Computed values

cobalt monoboride (CoB) (No. 62), +1.6% biaxial strain parallel to (001) | r2SCAN | d_max from B to its first coordination shell 2.159 angstrom | out-of-plane strain ε_⊥ for the (001) orientation -1.280 %
B3As2Sb (No. 44), +1.2% biaxial strain parallel to (010) | r2SCAN | d_max from B to its first coordination shell 2.280 angstrom | out-of-plane strain ε_⊥ for the (010) orientation -0.317 %
CdB2O4 (Cccm), -1.6% uniaxial strain along [100] | r2SCAN | d_max from B to its first coordination shell 1.494 angstrom | mean transverse normal strain 0.282 %
CuAgB2S2Se2 (No. 5), +1.6% biaxial strain parallel to (010) | r2SCAN | d_max from B to its first coordination shell 2.118 angstrom | out-of-plane strain ε_⊥ for the (010) orientation -2.107 %
orthorhombic osmium diboride, at 6 gigapascals | r2SCAN | d_max from B to its first coordination shell 1.888 angstrom | volume change -1.779 %
beta-MoB (Cmcm), -0.5% biaxial strain in the (010) plane | r2SCAN | d_max from B to its first coordination shell 1.839 angstrom | out-of-plane strain ε_⊥ for the (010) orientation 0.402 %
AlB2N3 (Cmc21), +2% biaxial strain in the (001) plane | r2SCAN | d_max from B to its first coordination shell 1.669 angstrom | out-of-plane strain ε_⊥ for the (001) orientation -1.111 %
AlB2P2As (Imm2), at 2.5 GPa | HSE06 | d_max from B to its first coordination shell 2.070 angstrom | volume change -1.857 %